CsNa<sub>3</sub>O<sub>2</sub> (space group No. 12)
functional: MACE-MPA-0 (machine-learned potential)
remark: without LO-TO splitting
highest-frequency Γ mode without LO–TO splitting: 345 cm^-1

face-centered cubic Pt, neutral interstitial hydrogen atom (H<sub>i</sub>), 27-atom cell, from the pure elements
functional: GGA-PBEsol
formation enthalpy: 0.48 eV

TaNb (space group Pm-3m)
functional: GGA-PBEsol
average volume per atom: 17.6 A^3/atom

RbWN<sub>2</sub>F (space group No. 123)
functional: TPSS
electronic density of states near the Fermi level (within about 0.4 eV): 0.337 states/eV per atom

CdHgZn2S4 (space group P3m1)
functional: PET-OMat-S+D3(BJ) (machine-learned potential)
average volume per atom: 22.4 A^3/atom

In<sub>2</sub>GaAs<sub>3</sub> (space group No. 156), neutral interstitial hydrogen atom (H<sub>i</sub>), 24-atom cell, from the pure elements
functional: PET-MAD-S 1.6+D3(BJ) (machine-learned potential)
formation enthalpy: 0.91 eV

Na<sub>2</sub>BiSbO<sub>4</sub>(100) surface (space group No. 5), 14.7 Å film
functional: MACE-MPA-0 (machine-learned potential)
surface energy per unit area: 0.45 J m⁻²

GaAl<sub>3</sub>O<sub>6</sub> (space group No. 146), neutral oxygen-site vacancy (V<sub>O</sub>) (site 1 of 2), 40-atom cell, from the pure elements
functional: r²SCAN
formation enthalpy: 6.02 eV

Ti<sub>4</sub>C<sub>3</sub>N (space group No. 221), neutral nitrogen-site vacancy (V<sub>N</sub>), 32-atom cell
functional: r²SCAN
electronic density of states near the Fermi level (within about 0.4 eV): 0.249 states/eV per atom

TiV3O8 (space group Immm), (001) surface, 9.8 Å film
functional: GGA-PBE
mean nearest-neighbour (NN) spacing: 1.869 angstrom
film thickness measured between the outermost atomic centers: 8.951 angstrom
separation of the closest pair of atoms: 1.764 angstrom

WMoS3Se (space group Cm), sheet, 2 layers
functional: PBE+D3(BJ)
cleavage energy: 0.58 J m⁻²

rutile SnO<sub>2</sub> (space group No. 136), fluorine dopant on an oxygen site (F<sub>O</sub>), under +2% of biaxial strain in the (001) plane, 1 in 16
functional: SevenNet-0 (machine-learned potential)
substitution energy: -0.12 eV

GaInPSb(11-20) surface (space group No. 160), 8.5 Å film
functional: GGA-PBE
conduction band minimum below the vacuum level: 3.83 eV

Li2NbBiO6 (space group R-3), (11-20) surface, 10.5 Å film
functional: GGA-PBE
surface energy per unit area: 0.85 J m⁻²

rock-salt AgCl, lead dopant on a silver site (Pb<sub>Ag</sub>), 1 in 16
functional: GGA-PBEsol
lattice parameter along the a axis: 5.506 angstrom
average bond length at the dopant site (6 nearest neighbors): 2.857 angstrom
relative change in volume per atom: 3.465 %

NbMoCN (space group No. 156), antimony dopant on a molybdenum site (Sb<sub>Mo</sub>), 11.1% Sb
functional: r²SCAN
lattice parameter along the a axis: 2.990 angstrom
length of lattice vector c: 5.538 angstrom
average bond length at the dopant site (6 nearest neighbors): 2.359 angstrom
relative change in volume per atom: 2.350 %

Zn<sub>2</sub>SSe (space group No. 156)
functional: GGA-PBE
average volume per atom: 21.8 A^3/atom

SnGeO4 (space group Pmmm)
functional: SevenNet-0 (machine-learned potential)
G<sub>VRH</sub>: 93.05 GPa
E<sub>Hill</sub>: 239.9 GPa
ν<sub>VRH</sub>: 0.289
longitudinal sound velocity v<sub>l</sub> (polycrystalline): 7.067 km/s
speed of sound (shear waves, polycrystal): 3.848 km/s
elastic Debye temperature θ<sub>D</sub>: 570.4 K

TiSiGe(001) surface (space group No. 13), 8.4 Å film
functional: revPBE
remark: doubtful: it includes the strain energy of another functional's geometry
surface energy per unit area: 1.78 J m⁻²

K<sub>4</sub>BePAs (space group No. 160), neutral beryllium antisite on the phosphorus site (Be<sub>P</sub>), 28-atom cell
functional: HSE06@PBE
remark: doubtful: the moment doesn't fit the electron count, so bands are partly filled on this k-mesh
net μ<sub>spin</sub> per cell: 1.168 Bohr magnetons
largest on-site spin moment: 0.069 Bohr magnetons

Sn<sub>2</sub>S<sub>3</sub>Se (space group No. 8), free-standing 2D crystal, 2 layers
functional: r2SCAN+D3(BJ)
cleavage energy: 0.29 J m⁻²

Sc3InN4 (space group I4/mmm)
functional: HSE
calculated widest DOS gap near the Fermi level E<sub>F</sub>: 1.638 eV
calculated HOMO-LUMO energy gap ΔE<sub>HL</sub>: 1.638 eV

PtAu (space group No. 123)
functional: EAM (force field)
average volume per atom: 16.0 A^3/atom

LiAg<sub>7</sub> (space group No. 225), indium dopant on a silver site (In<sub>Ag</sub>) (next to 12 Ag), 14.3% In
functional: DFT-LDA
lattice parameter along the a axis: 8.050 angstrom
average bond length at the dopant site (12 nearest neighbors): 2.846 angstrom
relative change in volume per atom: 3.432 %

In<sub>5</sub>GaSe<sub>6</sub> (space group No. 8), free-standing 2D crystal, 1 layer
functional: PET-MAD-S 1.6+D3(BJ) (machine-learned potential)
formation energy per atom: -0.60 eV/atom

rock-salt TiN(110) surface, 10.5 Å film
functional: WC
remark: doubtful: it includes the strain energy of another functional's geometry
surface energy per unit area: 3.08 J m⁻²

SrCdSnH<sub>2</sub> (space group No. 156)
functional: r²SCAN
remark: without LO-TO splitting
highest-frequency Γ mode without LO–TO splitting: 1388 cm^-1

Ca2NCl (space group R-3m), (11-20) surface, 10.9 Å film
functional: r2SCAN+D3(BJ)-ATM
valence band maximum below the vacuum level: 3.01 eV

LiPd(11-20) surface (space group No. 187), 8.2 Å film
functional: LDA (VWN)
remark: doubtful
electronic density of states near the Fermi level (within about 0.2 eV): 0.448 states/eV per atom

MgPbHfTiO<sub>6</sub> (space group No. 160)
functional: mBJ
remark: doubtful
electron band mass: 2.62 m_e

sphalerite-type CdTe(110) surface, 11.4 Å film
functional: r²SCAN
remark: doubtful: it includes the strain energy of another functional's geometry
surface energy per unit area: 0.27 J m⁻²

Ti4CN3 (space group P4/mmm), (110) surface, 10.7 Å film
functional: GGA-PBE
calculated bandgap energy: 0.00 eV